First-principles data

PET-OMat-S (machine-learned potential) run on Ni3Pt5Co2 in #12 finished: lowest zone-center optical phonon frequency (negative if imaginary) = 74.13 cm-1
PBEsol run on NiPtZr3Hf3 in #146 finished: lowest zone-center optical phonon frequency (negative if imaginary) = 77.81 cm-1
PBEsol run on SnIn4Sb2Se in #121 finished: lowest zone-center optical phonon frequency (negative if imaginary) = 37.04 cm-1
PET-OMat-S (machine-learned potential) run on Al2Co2RhIrTi2 in #115 finished: lowest zone-center optical phonon frequency (negative if imaginary) = 128.3 cm-1
r2SCAN run on Ga6O in #166 finished: lowest zone-center optical phonon frequency (negative if imaginary) = 59.80 cm-1
PET-OMAD-S (machine-learned potential) run on In2AgPt3 in #123 finished: lowest zone-center optical phonon frequency (negative if imaginary) = 53.73 cm-1
PET-MAD-S 1.6 (machine-learned potential) run on Ga5N2As2Sb in #8 finished: lowest zone-center optical phonon frequency (negative if imaginary) = 61.01 cm-1
SevenNet-0 (machine-learned potential) run on Nb2CaBaO6 in #123 finished: lowest zone-center optical phonon frequency (negative if imaginary) = -100.5 cm-1
PBEsol run on Zn4CuRh in #12 finished: lowest zone-center optical phonon frequency (negative if imaginary) = 106.9 cm-1
PET-OMat-S (machine-learned potential) run on TbPtAs in F-43m finished: lowest zone-center optical phonon frequency (negative if imaginary) = 113.9 cm-1
PBEsol run on Al3Co2 in #164 finished: lowest zone-center optical phonon frequency (negative if imaginary) = 203.5 cm-1
PET-OMAD-S (machine-learned potential) run on LuCdSn2 in P4/nmm finished: lowest zone-center optical phonon frequency (negative if imaginary) = 29.71 cm-1
MACE-MPA-0 (machine-learned potential) run on Co8Nb3Sc in #160 finished: lowest zone-center optical phonon frequency (negative if imaginary) = 65.58 cm-1
PET-OMat-S (machine-learned potential) run on RhCo2Fe in #62 finished: lowest zone-center optical phonon frequency (negative if imaginary) = 73.74 cm-1
PET-OMAD-S (machine-learned potential) run on Zn4RuLu in #216 finished: lowest zone-center optical phonon frequency (negative if imaginary) = 82.06 cm-1
PBEsol run on LiNbS3 in R-3 finished: lowest zone-center optical phonon frequency (negative if imaginary) = 98.71 cm-1